Simulation summary

At the ωB97M-V/C-PCM//B3LYP-D4 with no outer waters level, the complexation reaction [ReO3(OH)(H2O)] + C3H4O4 → [ReO3(C3H3O4)(H2O)2] in water (ligand, in any protonation state: malonate) (remark: not checked against measurements, and ωB97M-V/SMD's mean absolute error on binding constants is 9.3 log units) shows a log_10 K (25 °C) of -3.2.

According to optB88-vdW//rev-vdW-DF2, an adlayer of atomic F on Al/Cu-terminated η2-CuAl(001) (axes b < c < a) (1.23 nm² cell) (remark: not checked against measurements; the surface itself rearranges; at best metastable in rev-vdW-DF2; may be far too high, as forms that rebuild the surface were set aside) has an average formation energy per adsorbate with respect to F2 gas, 10.6 adsorbates/nm² of -4.44 eV and an average formation energy per adsorbate with respect to F2 gas, 13.0 adsorbates/nm² of -4.34 eV.